| Crystal | Space group | Method | Formation energy [eV per atom] |
|---|---|---|---|
| RuNF2 | C2/m, no. 12 | r²SCAN+rVV10 | -1.29 |